Calculated properties

Task: estimate the HSE06 at r2SCAN's lattice result for Al on Zn's site next to a vacancy of Te in ZnTe (space group F-43m) (charge +1, Cs symmetry) (remark: the structure may be metastable in r2SCAN).
Answer: bond length Al-Zn (at the defect, 64-site cell, one k-point) 2.646 Å

Task: estimate the PBEsol result for H diffusion along the coincidence interface of Ru(0001) with N-terminated wurtzite AlN(000-1) (commensurate 4:3 interface supercell, rotated 30°, AlN strained 0.5%/0.5%) (remark: the same calculation in r2SCAN missed its lab check; an idealized interface).
Answer: activation energy including any defect formation (along [2-1-10]) 0.53 eV, activation energy including any defect formation (along [01-10]) 0.53 eV, activation energy in the easiest direction minus the bulk's -0.05 eV and activation energy in the easiest direction minus the bulk's, plus the segregation energy -0.03 eV

Q: What does LDA give for wurtzite-structure AlN containing 8.33 at.% magnesium and 8.33 at.% titanium relative to total cations ((0001) epitaxial film, biaxial strain of +1%, alloy modelled by one Al40Mg4Ti4N48 SQS, spatially uniform P reversal passing through hexagonal BN-like layers) (remark: the same calculation in r2SCAN+rVV10 missed its lab check; real films switch at far lower fields)?
A: The intrinsic coercive field from the path's steepest slope (forward) is 22.8 MV/cm and the intrinsic coercive field from the path's steepest slope (backward) is 21.6 MV/cm.

Q: What does optB88-vdW//rev-vdW-DF2 give for the N2O* → N2* + O* step on the (0001) facet of Ru precovered with 1.3 DMBD per nm² (1.59 nm² cell, dmbd: 2,3-dimethylbutadiene) (remark: the same calculation in rev-vdW-DF2 missed its lab check on clean surfaces' barriers)?
A: The activation barrier from the adsorbed reactant is 0.05 eV, the reverse activation barrier from the separately adsorbed products is 3.02 eV and the energy of the transition state relative to the gas-phase reactant is -1.23 eV.

Task: estimate the HSE06 ΔSCF on r2SCAN+rVV10 geometries result for a C atom (in a molecule with no bond to the surface; bonded to 2 H and 2 C; one of 2 alike) of intact adsorbed (benzene)(1,3-cyclohexadiene)ruthenium on amorphous Al2O3 with 7.2 OH groups/nm² (θ = 0.90 nm⁻²) (remark: its lab check passed, but had no case like this; one small patch, and a learned potential made the glass; the surface is metastable, as it has a lower form).
Answer: core-level C 1s binding energy (from the vacuum level of the adsorbate-free surface, calibrated to one measured line) 289.28 eV

Task: estimate the r2SCAN+rVV10 result for a surface Hf atom (bonded to 5 O, and to N of the adsorbate; 0.6 Å below the adsorbate-free surface's top heavy atom; one of 2 alike) beside intact adsorbed Hf(NMe2)4 on bare (001) surface of monoclinic HfO2 (θ = 0.95 nm⁻²) (remark: the surface is metastable, as it has a lower form; partly dissociated, with a bond stretched by over 18%; includes a rearrangement of the slab).
Answer: shortest bond length Hf-O 1.94 Å, longest bond length Hf-O 2.28 Å and bond length Hf-N (to the adsorbate) 2.26 Å

Task: estimate the r2SCAN+rVV10 result for the reaction O-Sb(NMe2)2* + H2O → O-Sb(NMe2)(OH)* + HNMe2 (co-reactant's ligand exchange; following O-H* + Sb(NMe2)3 → O-Sb(NMe2)2* + HNMe2; the grafted Sb is bonded to one O of the surface) on alpha-cristobalite SiO2 (101) surface, single silanol coverage 4.9 /nm² (A = 1.63 nm² per surface cell) (remark: not checked against measurements; other bonds change too).
Answer: reaction energy (from the separated reactants to the separated products) -0.30 eV, reaction energy (from the separated reactants to the adsorbed products, before desorption) -0.75 eV and desorption energy of the gaseous product 0.45 eV

Q: What does r²SCAN give for a vacancy of O next to a vacancy of O in alpha-quartz GeO2 (space group P3121) (charge 0, atom: O with 2 Ge at 1.74 to 1.77 Å, 2.8 Å from the defect) (remark: the vacancy's electrons may be shared out unevenly)?
A: The Bader charge of O (ground state) is -1.27 e and the change in the Bader charge of O (from the perfect crystal) is -0.01 e.

Task: estimate the B3LYP-D4/C-PCM result for the first transition state in the aqueous cleavage of the Si-O bond of Si(OH)3-OC(O)CH3 (a cluster model of deposited SiO2) by water (3 further explicit waters, in pure water, associative path; at this point: Si-O forms).
Answer: Si-O distance (bond to the leaving group) 1.747 Å, magnitude of the imaginary frequency 127 cm-1, Si-O distance (forming bond) 2.241 Å and angle between the forming bond and the bond to the leaving group 177 degrees

Task: estimate the LC-ωPBE-D3(BJ)/SMD//B3LYP-D4 result for the aqueous cleavage of the Si-O bond of Si(CH3)F2-OSiH3 (a cluster model of a low-k organosilicate) by HF2⁻ (3 further explicit waters, etchant at 1 mol/L, an alternative to the lowest path found, associative path) (remark: this method missed its lab check; the vibrations don't confirm a saddle).
Answer: Gibbs energy barrier at 25 °C (largest rise from the reactants or any minimum reached first) 61.5 kJ/mol

Task: estimate the r2SCAN-D4/SMD//B3LYP-D4 result for the reaction H2O2 + TiF3(OSi(OH)3) → TiF3(OOH) + Si(OH)4 in aqueous solution (undissociated solutes at 1 mol L⁻¹ in pure water, no explicit solvent molecules) (remark: checked against only a few measurements).
Answer: Gibbs energy of reaction at 25 °C -10.5 kJ/mol

Task: estimate the r2SCAN ΔSCF result for the (Mg_Ga–Ga_i) defect complex in beta-Ga2O3 (charge 0, on the Ga site with 6 O at 1.94 to 2.08 Å, atom: Mg with 6 O at 1.90 to 2.24 Å and 1 Ga at 2.56 Å, part of the defect) (remark: such values missed their lab check, which had only other elements; the frozen core may make Mg's shifts 10 to 20% too large).
Answer: core-level Mg 2p binding-energy shift (relative to Mg on Ga's site at charge -1) 1.10 eV, initial-state part of the Mg 2p shift (relative to Mg on Ga's site at charge -1) 1.18 eV and final-state (screening) part of the Mg 2p shift (relative to Mg on Ga's site at charge -1) -0.08 eV

Task: estimate the LAK ΔSCF on r2SCAN geometries result for an O atom (neighbours Ga at 1.82 Å (which has 4 O), Ga at 1.83 Å (4 O), In at 2.32 Å (5 O); 3.37 Å from the defect) at an O vacancy holding one H (charge +1; as H on metal; the missing O was bonded to 1 In and 2 Ga; nearest metals Ga at 1.9 Å, In at 2.2 Å, Ga at 2.3 Å, Ga at 3.1 Å and Ga at 3.7 Å) in amorphous oxide of In and Ga in the atomic ratio 1:2 (remark: not checked against measurements; a learned potential made the glass; without the cell's charged background, about 0.2 eV higher per unit of positive charge).
Answer: core-level O 1s binding-energy shift (relative to its element's mean in the defect-free film) 0.14 eV

Q: What does r2SCAN+rVV10 on r2SCAN geometries give for one impact of a neutral 25 eV Ar atom on initially bare W(110), after adding 14.2 F per nm² (incident along the normal, on a line that passes 1.68 Å from F 1.6 Å above the top and 1.37 Å from F 1.3 Å above the top, slab at 0 K, at the moment of the greatest force on the projectile) (remark: not checked against measurements; one trajectory, not a mean)?
A: The potential energy (relative to the slab at rest and the projectile far away) is 14.65 eV.

Q: What does r2SCAN ΔSCF on r2SCAN+rVV10 geometries give for an O atom (in a molecule with no bond to the surface; bonded to H and C; accepting an H bond from N, donating an H bond to N) of intact adsorbed acetic acid on amorphous Si3N4 slab terminated by NH2 (4.3 nm⁻²) and NH (4.3 nm⁻²) (θ = 0.86 nm⁻²) (remark: its lab check passed, but had no case like this; one small patch, and a learned potential made the glass; the surface is metastable, as it has a lower form)?
A: The core-level O 1s binding energy (from the vacuum level of the adsorbate-free surface, calibrated to one measured line) is 536.91 eV.

Q: What does r²SCAN give for Ti_B in c-BN (global-minimum configuration found for each charge state) (remark: not checked against measurements)?
A: The relaxation volume (charge 0) is 12.2 Å³, the slope of the formation energy with tensile biaxial strain in the (001) plane (charge 0) is -469 meV/% and the slope of the formation energy with tensile strain under uniaxial stress along [110] (charge 0) is -236 meV/%.